Computed values

r2SCAN+rVV10 gives triclinic AgCuSF$_6$ (#1) a volume of 14.6 Å³ per atom.
HSE06 hybrid DFT gives rhombohedral MnVO$_2$ (#166) a computed band gap of 2.27 eV.
r2SCAN with spin-orbit coupling, self-consistent predicts that tetragonal FePdPt (#107) has a self-consistent anisotropy constant K in r2SCAN of 2.68 MJ/m³ and a self-consistent anisotropy energy per magnetic atom in r2SCAN of 0.714 meV.
r2SCAN meta-GGA gives monoclinic LiLuScTaO$_6$ (#6) a formation energy of -3.40 eV per atom.
r2SCAN+rVV10 gives rhombohedral PdCrSe$_3$ (#148) a formation energy of -0.54 eV per atom.
r2SCAN+U predicts that rhombohedral CoFe$_2$In$_3$AlO$_{10}$ (#160) has a volume of 11.6 Å³ per atom.
HSE06 hybrid DFT gives triclinic Be$_4$Ni$_3$Al$_5$O$_{16}$ (#2) (remark: the magnetic order is undecided) a magnetic moment of 0.11 μB per atom.
r2SCAN+rVV10 gives Ni3GeS5 (P-3m1) an energy above competing phases of 22 meV/atom.
r2SCAN+U+rVV10 predicts that orthorhombic CuGeO3 (Pmma) has a magnetic moment of 0.00 μB per atom.
r2SCAN meta-GGA gives monoclinic MnCr$_2$S$_4$ (#12) a formation energy of -1.08 eV per atom.
r2SCAN meta-GGA gives V2N (P-3m1) a magnetic moment of 0.00 μB per atom.
r2SCAN+DMFT at 600 K with a fixed double counting predicts that orthorhombic Ni$_4$B$_3$ (#62) has a magnetic ions' share of the states at the poorer edge of the gap by DMFT, taken as 0 if there is no gap or a wide band sets it of 0.00 %.
r2SCAN meta-GGA predicts that monoclinic Sr$_3$Y$_2$P$_4$ (#12) has a magnetic moment of 0.00 μB per atom.
r2SCAN+rVV10 predicts that monoclinic ZrS$_3$ (#11) has a shear modulus of 26 GPa and a Young's modulus of 65 GPa.
r2SCAN+U gives cubic Cu$_2$CdO$_4$ (#227) a shear modulus of 40 GPa and a Young's modulus of 112 GPa.
r2SCAN meta-GGA gives trigonal LiMgSc$_5$V$_2$N$_8$ (#156) a largest atomic moment of 1.51 μB, a magnetisation of 0.13 T, a size of the spin polarisation at Fermi level of 89 % and a lead of parallel spins over the best other order of -27 meV per magnetic atom.
r2SCAN meta-GGA gives the (100) cubic CaPd$_3$Ti$_4$O$_{12}$ surface (#204) a surface energy of 2.28 J/m².
r2SCAN+rVV10 gives orthorhombic LaHf$_3$As$_4$ (#55) a density of 9.32 g/cm³, an energy above competing phases of 54 meV/atom, a cohesive energy of 5.85 eV/atom and a states at Fermi level of 0.34 per eV per atom.
r2SCAN meta-GGA predicts that orthorhombic ScGa$_2$N$_3$ (#44) has a formation energy of -1.13 eV per atom.
r2SCAN meta-GGA predicts that orthorhombic Ba$_3$ScInN$_4$ (#52) has a formation energy of -0.87 eV per atom.
r2SCAN meta-GGA gives monoclinic Mn$_3$Co$_2$Ge$_5$ (#11) a formation energy of -0.09 eV per atom.
r2SCAN meta-GGA gives monoclinic Na$_2$NiCoO$_4$ (#10) a density of 4.96 g/cm³, an energy above competing phases of 4 meV/atom and a cohesive energy of 4.35 eV/atom.
r2SCAN meta-GGA predicts that monoclinic K$_4$FeTe$_3$ (#12) has a density of 3.13 g/cm³ and a cohesive energy of 2.77 eV/atom.
r2SCAN+rVV10 gives monoclinic SiTe$_2$Se$_2$ (#4) a formation energy of -0.27 eV per atom.